* trimolybdenum silicide (Mo3Si) (Pm-3n), P bound to the Mo vacancy, phosphorus with 6 Mo and 3 Si in its coordination shell: RPBE on rescaled r²SCAN geometries (remark: not checked against measurements) binding energy Eb between the vacancy and the P interstitial (zero-point vibrations omitted, positive if binding is favourable) 5.86 eV, energy released when the vacancy captures an interstitial P atom (positive if exothermic, with r²SCAN zero-point correction) 5.88 eV
* cobalt monoaluminide (CoAl) (Pm-3m), P bound to the Co vacancy, phosphorus with 8 Al and 6 Co in its coordination shell: DFT (r2SCAN) (remark: not checked against measurements; run without spin, though r2SCAN would give the crystal moments; the small cell strains the interstitial, raising its energy) binding energy Eb between the vacancy and the P interstitial (zero-point vibrations omitted, positive if binding is favourable) 4.64 eV, vacancy trapping energy of interstitial phosphorus with zero-point correction (positive when trapping is favorable) 4.68 eV
* titanium trialuminide (TiAl3) (I4/mmm), P bound to the Al vacancy, symmetry-distinct Al site of lowest energy, 4 P–Ti and 8 P–Al contacts: PBEsol on rescaled r²SCAN geometries (remark: not checked against measurements) binding energy Eb between the vacancy and the P interstitial (zero-point vibrations omitted, positive if binding is favourable) 4.62 eV, energy released when the vacancy captures an interstitial P atom (positive if exothermic, with r²SCAN zero-point correction) 4.64 eV
* hafnium mononitride (HfN) (Fm-3m), P bound to the Hf vacancy, P at a site neighboring 1 N: DFT (r2SCAN) (remark: not checked against measurements; the small cell strains the interstitial, raising its energy) binding energy Eb between the vacancy and the P interstitial (zero-point vibrations omitted, positive if binding is favourable) 2.41 eV, vacancy trapping energy of interstitial phosphorus with zero-point correction (positive when trapping is favorable) 2.44 eV